Calculated properties

Calculations on a 10-micrometre-thick layer of 4H SiC containing 2 × 10¹⁵ dopant atoms per cubic centimetre with VASP (PBE) (remark: an upper limit) yield a log10 of the tunnelling current at breakdown of -20 A/cm².